extra O atom at an interstitial site near the amorphous HfO2/amorphous InGaZn4O7 interface, position 0.3 Å into a-HfO2 from interface 2, 1 O nearest neighbours at charge +2, 1 Hf + 1 In + 1 Zn nearest neighbours at charge -2 | HSE06 (remark: one site in one model; a metastable level; includes a wider rearrangement of the stack; not converged with the cell's size; this method missed its lab check) | transition level above valence band of amorphous InGaZn4O7 (-1/-2): 1.77 eV | transition level below conduction band of amorphous InGaZn4O7 (-1/-2): 0.70 eV | transition level above valence band of amorphous HfO2 (-1/-2): 1.78 eV | transition level below conduction band of amorphous HfO2 (-1/-2): 3.77 eV
H in place of one Ir atom in the top plane of the stepped Ir(211) surface, H sits at the side of the vacancy, whose formation is included | RPBE on rescaled rev-vdW-DF2 geometries (remark: the same calculation in rev-vdW-DF2 missed its lab check on pure metals) | substitution energy (H taken from gaseous ½ H2, Ir returned to solid Ir): -0.18 eV | segregation energy (from the like site 4.6 Å deep, negative if this site is favored): -2.09 eV
the aqueous cleavage of the Si-O bond of Si(NH2)3-OSiH3 (a cluster model of silicon oxynitride) by F⁻ with NH4⁺, 3 further explicit waters, etchant at 1 mol/L, its parts already together, associative path | ωB97M-V/SMD//B3LYP-D4 (remark: this method missed its lab check) | electronic energy of the reactant complex relative to the separated reactants: -36.3 kJ/mol | electronic energy of the first transition state relative to the separated reactants (Si-O forms and H transfer): -6.6 kJ/mol | electronic energy of the first intermediate relative to the separated reactants (adduct): -74.8 kJ/mol | electronic energy of the second transition state relative to the separated reactants (H transfer): -50.6 kJ/mol | electronic energy of the second intermediate relative to the separated reactants (adduct): -94.2 kJ/mol | electronic energy of the third transition state relative to the separated reactants (Si-F forms): -52.4 kJ/mol
single In atom adsorbed on clean NiAl(110) | rev-vdW-DF2 (remark: the same calculation in r2SCAN+rVV10 missed its lab check on metal adatoms) | adsorption energy from the free atom (negative if bound): -2.639 eV
monoclinic gallia, zirconium–nitrogen complex (Zr_Ga–N_O), ground-state configuration in each charge state | HSE06 (remark: not checked against measurements) | change in formation energy at a hydrostatic volume change of -1.5% (charge 0): 187 meV | change in formation energy at a hydrostatic volume change of +1.5% (charge 0): -182 meV | change in formation energy at -2% biaxial strain in the (001) plane (charge 0): 375 meV | change in formation energy at +2% biaxial strain in the (001) plane (charge 0): -359 meV | change in formation energy at -1% strain under uniaxial stress along [100] (charge 0): 45 meV | change in formation energy at +1% strain under uniaxial stress along [100] (charge 0): -42 meV
BiSbTe3 (P2/m), tantalum dopant on an antimony site (Ta_Sb), atomically ordered alloy | DD-RSH-CAM | distance from the Ta atom to its nearest neighbour, Te (charge +2): 2.77 Å | displacement of the Ta atom from the lattice site (charge +2): 0.13 Å | distance from the Ta atom to its nearest neighbour, Te (charge +1): 2.80 Å | displacement of the Ta atom from the lattice site (charge +1): 0.14 Å | distance from the Ta atom to its nearest neighbour, Te (charge 0): 2.81 Å | displacement of the Ta atom from the lattice site (charge 0): 0.12 Å
aqueous deprotonation with ligand loss [Pb(C2H4NO2)(H2O)3]⁺ → [Pb(C2H4NO2)(OH)(H2O)] + H2O + H⁺, ligand, in any protonation state: glycinate | LC-ωPBE-D3(BJ)/SMD//B3LYP-D4 with no outer waters and a literature proton hydration energy (remark: the same calculation in ωB97M-V/SMD missed its lab check; the method's mean absolute error on like measurements is 4.1 log units) | pKa at 25 °C: 8.3
In-Zn-O in the amorphous phase (In:Zn at. ratio 1:5), mean spectrum of 48 random O atoms, pristine, broadened by 1 eV, energies aligned to the experimental peak of ZnO | r2SCAN with a full core hole (remark: not checked against measurements; a learned potential made the glass) | peak cross-section of the O K-edge absorption (the only peak): 0.90 Mb
gallium(III) nitride, vacancy–boron complex (V_Ga–B_Ga), charge -1, C1 symmetry, local vibrational mode: the highest of 6 found about its light atoms | r2SCAN | harmonic wavenumber: 805 cm-1 | harmonic wavenumber (¹⁰B in place of ¹¹B at the defect's B): 826 cm-1 | harmonic wavenumber (¹⁵N in place of ¹⁴N at an N 1.59 Å from the defect's B): 801 cm-1
silicon, chromium–zinc complex (Cr_i–Zn_Si), charge 0, spin 2, about Cs symmetry, nucleus: Si with 4 Si at 2.33 to 2.36 Å, 4.88 Å from the atom with the most spin | PBEsol on HSE06 geometries | net spin on the atom (in its Voronoi cell): 0.032 electrons
In-Ga-O in the amorphous phase (In:Ga at. ratio 3:1), O atom (neighbours Ga at 1.92 Å (which has 4 O), Ga at 2.00 Å (5 O), In at 2.32 Å (6 O), In at 2.34 Å (6 O); 2.5 Å from the defect) at an O vacancy (charge +2; the missing O was bonded to 3 In and 1 Ga; nearest metals In at 2.0 Å, In at 2.0 Å, Ga at 2.2 Å, In at 2.6 Å and Ga at 3.7 Å), broadening of 1 eV, energy axis shifted so the ZnO peak matches experiment | r2SCAN with half a core hole (remark: not checked against measurements; a learned potential made the glass) | peak cross-section of the O K-edge absorption (1st of 2 peaks): 1.31 Mb | peak cross-section of the O K-edge absorption (2nd of 2 peaks): 1.00 Mb
a shorted capacitor of polar (Pca21) Hf0.5Zr0.5O2 (111) between Pt(111) electrodes, 6 cation planes thick, ordered alloy, fcc Pt strained to fit the film, abrupt single-domain model, polarization counted from cubic fluorite, with 1 O removed for each outermost cation at its top interface, polarized toward the top interface, at the interface that the polarization points toward | r2SCAN+rVV10 (remark: not checked against measurements; an electrode reconstructed; the film became polar in the plane at an interface) | areal density of contacts from the film's Hf to the electrode's Pt: 24.3 per nm² | shortest length of contacts from the film's Hf to the electrode's Pt: 2.57 Å | mean length of contacts from the film's Hf to the electrode's Pt: 3.08 Å | areal density of contacts from the film's Zr to the electrode's Pt: 17.7 per nm² | shortest length of contacts from the film's Zr to the electrode's Pt: 2.64 Å | mean length of contacts from the film's Zr to the electrode's Pt: 2.73 Å
Si2Cl6(ads) → SiCl2SiCl3(ads) + Cl(ads) on TiSi2(111) (C54 phase, Si termination, F precoverage 13.2 nm⁻²), A = 1.36 nm² | harmonic transition-state theory on rev-vdW-DF2 (remark: this method missed its lab check on clean surfaces' barriers; the surface itself rearranges; the layer rearranges into a lower form than its reference; the layer has a lower arrangement that the search missed; counts from the reactant's rearranged layer; the top may be too high, as its layer is in a higher form than the reactant's; the search may have missed a lower arrangement of the layer; may include a further rebuilding of the surface; the layer is metastable; the barrier may be too low, as DFT didn't follow the whole path; may be too fast, as any rise to the separated fragments isn't counted) | log10 of the forward rate constant in s⁻¹ (200 °C): -0.2 | log10 of the forward rate constant in s⁻¹ (300 °C): 2.1 | log10 of the forward rate constant in s⁻¹ (400 °C): 3.8
amorphous In-Ga-Zn oxide (In:Ga:Zn = 2:1:1), Ga atom (bonded to 5 O; 3.56 Å from the defect) at an O vacancy holding one H (charge -1; as H on metal; the missing O was bonded to 1 Ga and 2 Zn; nearest metals Zn at 1.6 Å, Ga at 1.6 Å, Zn at 2.6 Å, Zn at 2.7 Å and Zn at 3.4 Å) | r2SCAN (remark: not checked against measurements; a learned potential made the glass; it may ionize in a larger cell; metals trap two of the electrons, and in HSE06 such forms are almost never as stable as charge +1; without the cell's charged background, about 0.2 eV higher per unit of positive charge; with the core hole its sign may differ) | initial-state Ga 1s binding-energy shift (relative to its element's mean in the defect-free film): -0.37 eV | initial-state Ga 1s binding-energy shift (relative to the same atom without the defect): 0.03 eV
MgZnO2 (Pmc2₁) containing 6.6×10²⁰ cm⁻³ Nb dopants on Zn sites (Nb occupancy of 3.12% of the Zn sites), ordered alloy, periodically repeated neutral dopants, lattice constants fixed at the undoped r2SCAN values, no SOC | r2SCAN (remark: the same calculation in HSE06 missed its lab check) | theoretical change in the band gap on doping (between the host-like band edges): -0.002 eV
clean m-ZrO2(-111), N atom (bonded to 2 C and Ta, and to Zr of the surface; one of 2 alike) of intact adsorbed Ta(NMe2)5, 0.75 nm⁻² coverage | PBEsol ΔSCF on r2SCAN+rVV10 geometries (remark: not checked against measurements; partly dissociated, with a bond stretched by over 18%) | core-level N 1s binding-energy shift (relative to N bonded to 2 C and Ta in gaseous Ta(NMe2)5, a mean over 5 such atoms): -0.25 eV
Ru (P63/mmc), ordered alloy with Te on 1 of 16 Ru sites, neutral Ru15Te cell of symmetry P-6m2 | PBEsol | mean lattice constant a (of the host's cell): 2.712 Å | mean lattice constant c (of the host's cell): 4.302 Å
amorphous Ga-Zn oxide (Ga:Zn = 1:2), Zn atom (neighbours O at 1.99, 2.02 and 2.04 Å; H at 1.58 Å; nearest metal Zn at 2.80 Å; 1.58 Å from the defect) at interstitial H (charge -1; as H on metal; nearest metals Zn at 1.6 Å, Zn at 1.8 Å, Ga at 3.2 Å, Ga at 3.4 Å and Zn at 3.5 Å) | r2SCAN (remark: not checked against measurements; a learned potential made the glass; usually not the lowest form at this charge; includes a lasting rearrangement of the glass; without the cell's charged background, about 0.2 eV higher per unit of positive charge; with the core hole its sign may differ) | initial-state Zn 1s binding-energy shift (relative to its element's mean in the defect-free film): 0.20 eV | initial-state Zn 1s binding-energy shift (relative to the same atom without the defect): -0.72 eV
the reaction AlCl3* → AlCl2* + Cl* on Al/Cu-terminated θ-CuAl2(101) | rev-vdW-DF2 | Al-Cl distance in the transition state (breaking bond): 3.07 Å | magnitude of the transition state's imaginary frequency (rigid slab): 78 cm-1 | net Bader charge on the adsorbate in the transition state: -0.40 e | zero-point correction to the forward barrier: -0.01 eV
aluminum nitride, yttrium–oxygen complex (Y_Al–O_N), charge 0, spin 1/2, about C1 symmetry, nucleus: Al with 4 N at 1.86 to 1.90 Å, 3.09 Å from the atom with the most spin | r2SCAN on HSE06 geometries (remark: this charge is never the stable one; the isotropic part lacks core polarization) | isotropic ²⁷Al hyperfine coupling a: 37.2 MHz | axial ²⁷Al hyperfine coupling b (A∥ = a + 2b): 2.21 MHz
180°-twisted heterobilayer of CdCl2 atop SnSe2 with the stacking sequence AbC BaC, site letters run upward, cations lowercase and anions uppercase, layers constrained to equal in-plane lattice constants | LDA (remark: not checked against measurements) | energy relative to AbC AcB stacking: 1.84 meV per unit cell | interlayer spacing between the facing atomic planes: 2.941 Å | electrostatic potential step (vacuum above minus below): 98.8 mV | interlayer shear mode of rigid layers: 15.6 cm-1 | interlayer breathing mode of rigid layers: 28.9 cm-1
polar Pca2₁ Hf0.5Zr0.5O2 with cation-site fractions of 6.25% Sr and 6.25% W, σ = 0, single SQS configuration, Hf14Zr14Sr2W2O64 | r2SCAN+rVV10 | effective coordination number of W: 6.1 | mean bond length of W: 1.964 Å | effective coordination number of O: 3.2 | mean bond length of O: 2.121 Å
Pt(111), with a quarter layer of O in fcc hollows (2×2), surface O atom (bonded to Pt, and to C of the adsorbate; 0.9 Å above the adsorbate-free surface's top heavy atom) beside reacted pyridine (split into C5H4N (on O and Pt) and H (on Pt)), coverage 0.94 per nm² | RPBE ΔSCF on r2SCAN+rVV10 geometries (remark: its lab check passed, but had no case like this; other products may be lower) | core-level O 1s binding energy (from the Fermi level, calibrated to one measured line): 530.55 eV
gaseous SiMe3(acac), name: (acetylacetonato)trimethylsilane | binary-encounter-Bethe (BEB) theory on Hartree-Fock orbitals with an ωB97M-V threshold (remark: this method missed its lab check) | peak total electron-impact ionization cross section: 24.7 Å²
rhombohedral lanthanum aluminum oxide (R-3c), nitrogen–magnesium complex (N_O–Mg_Al), charge +4, C1 symmetry, local vibrational mode: the 2nd highest of 4 found about its light atoms, mainly a stretch of O-N | r2SCAN | share of the mode's kinetic energy (on the defect's N): 0.55 | share of the mode's kinetic energy (on an O 1.30 Å from the defect's N): 0.35 | share of the mode's kinetic energy (on an O 1.29 Å from the defect's N): 0.06 | angle of the motion from the c axis (for the defect's N): 46 degrees
product complex in the Co(SiCl3)(CO)3 + CH3CHCH2 silylation channel of the gas-phase Co(CH2CHCH2)(CO)3 + SiHCl3 reaction, total electron spin 0 | PBE0-D3(BJ)//ωB97X-D3(BJ) (remark: not checked against measurements) | enthalpy at 298 K relative to the separated reactants: -92.1 kJ/mol
alpha-aluminium oxide, carbon interstitial (C_i), ground-state configuration in each charge state | HSE06 (remark: a doubtful state; not checked against measurements) | change in formation energy at a hydrostatic volume change of -1.5% (charge -2, Fermi level at the valence band top): 365 meV | change in formation energy at a hydrostatic volume change of +1.5% (charge -2, Fermi level at the valence band top): -366 meV | change in formation energy at -2% biaxial strain in the (001) plane (charge -2, Fermi level at the valence band top): 833 meV | change in formation energy at +2% biaxial strain in the (001) plane (charge -2, Fermi level at the valence band top): -1295 meV | change in formation energy at -1% strain under uniaxial stress along [100] in the most favourable orientation (charge -2, Fermi level at the valence band top): 126 meV | change in formation energy at +1% strain under uniaxial stress along [100] in the most favourable orientation (charge -2, Fermi level at the valence band top): -256 meV
4H-silicon carbide (P63mc), vanadium dopant on a silicon site, 4H polytype, charge 0, spin 1/2, on the quasi-cubic site of Si, about Cs symmetry, nucleus: Si with 4 C at 1.88 to 1.90 Å, 3.13 Å from the atom with the most spin | HSE06 (remark: the isotropic part lacks core polarization) | principal ²⁹Si hyperfine value (smallest in size): -0.47 MHz | principal ²⁹Si hyperfine value (middle in size): -1.07 MHz | principal ²⁹Si hyperfine value (largest in size): -1.99 MHz
Si(SiH3)2(OH)-H + HF2⁻ + NH4⁺ (aq), Si-H bond cleavage (Si cluster), 3 extra explicit H2O, [preassociated etchant] = 1 M, associative mechanism | B3LYP-D4/C-PCM (remark: this method missed its lab check) | Gibbs energy rise at 25 °C (between the two points that set ωB97M-V's barrier): 78.5 kJ/mol
a-SiO2 (4.1 OH/nm²), surface O atom (bonded to Si, and to Ge of the adsorbate; 0.3 Å below the adsorbate-free surface's top heavy atom; one of 2 alike) beside the adsorbed product of the step O-H* + O-GeI3* → (O)2GeI2* + HI (earlier: GeI4 binds at O-H and loses I as HI), 0.69 nm⁻² coverage | r2SCAN ΔSCF on r2SCAN+rVV10 geometries (remark: its lab check passed, but had no case like this; one small patch, and a learned potential made the glass; the surface is metastable, as it has a lower form; the product may have lower forms) | core-level O 1s binding energy (from the vacuum level of the adsorbate-free surface, calibrated to one measured line): 537.85 eV | core-level O 1s binding-energy shift (relative to the substrate's own line): -0.35 eV | initial-state part of the O 1s shift (relative to the substrate's own line): 0.21 eV | final-state (screening) part of the O 1s shift (relative to the substrate's own line): -0.56 eV
wz-ZnO with a cation-site Cd concentration of 8.33%, (0001) film, -2% biaxial strain, one Zn44Cd4O48 SQS, single-domain | r2SCAN+rVV10 | clamped-ion piezoelectric constant e33: -0.72 C/m² | internal-strain part of the piezoelectric constant e33: 1.85 C/m² | clamped-ion elastic constant C33: 336 GPa
isolated neutral Re–Tl atom pair, lowest electronic state found, relative to the separated-atom limit | scalar-relativistic PBE0 (remark: not checked against measurements) | interaction energy (0.45 Å apart): 7968.2 eV | interaction energy (0.5 Å apart): 5536.7 eV | interaction energy (0.6 Å apart): 2854.1 eV | interaction energy (0.7 Å apart): 1588.5 eV | interaction energy (0.8 Å apart): 923.8 eV | interaction energy (0.9 Å apart): 555.9 eV